First-principles data

Within rVV10, NbPt<sub>2</sub>Se<sub>4</sub>Te<sub>2</sub> [C2/m, no. 12] (remark: without LO-TO splitting) is found to have an ω<sub>max</sub>(Γ) of 181 cm⁻¹.
Within GGA-PBEsol, WMnCoGa [I4/mmm, no. 139] (remark: doubtful: the cell and its end members may not have kept one structure) is found to have an enthalpy of mixing ΔH<sub>mix</sub> from the P4/mmm end members WCo<sub>2</sub>Ga and WMn<sub>2</sub>Ga of 35.05 meV atom⁻¹.
Ag4Al3 [Immm] (+2% biaxial strain in the (001) plane) was studied in PET-MAD-S 1.6 (machine-learned potential), where its volume per atom equals 16.8 Å³ per atom.
Within HSE, LaIr5Al2 [I4/mmm] (on the lattice of LaPt5Al2) (remark: without LO-TO splitting) is found to have an ω<sub>max</sub>(Γ) of 341 cm⁻¹.